Calculated properties

gas-phase dissociation ZrCl4(SMe2)⁺ (in loosely held pieces) → ZrCl4⁺ + Me2S by ωB97M-V//ωB97X-D3(BJ) (remark: not checked against measurements) -> energy of dissociation at 0 K 3.09 eV
amorphous In-Ga-Zn oxide (In:Ga:Zn = 1:2:1), O atom (bonded to 1 In and 3 Zn; 3.11 Å from the defect) at interstitial H (charge -1; as H on metal; nearest metals Zn at 1.7 Å, In at 2.0 Å, In at 2.6 Å, Zn at 3.0 Å and Ga at 3.1 Å) by HSE06 on r2SCAN geometries (remark: such values missed their lab check; a learned potential made the glass; usually not the lowest form at this charge) -> oxygen-17 quadrupolar coupling C_Q -1.79 MHz
the gas-phase reaction SiEt(OMe)3 → SiH(OMe)3 + C2H4 by transition-state theory on PBE0-D3(BJ) (remark: not checked against measurements) -> decadic logarithm of k∞ in s⁻¹ at a temperature of 200 °C -25.4, decadic logarithm of k∞ in s⁻¹ at a temperature of 300 °C -18.8, decadic logarithm of k∞ in s⁻¹ at a temperature of 400 °C -14.1
amorphous indium gallium zinc oxide with an atomic ratio of In:Ga:Zn = 2:1:1, O atom (neighbours Ga at 1.92 Å (which has 4 O), In at 2.11 Å (5 O), In at 2.17 Å (5 O), In at 2.27 Å (6 O)), defect-free, melt-quenched sample 5 by LAK ΔSCF on r2SCAN geometries (remark: not checked against measurements; a learned potential made the glass) -> ΔEB(O 1s) with respect to the pristine-film O average 0.52 eV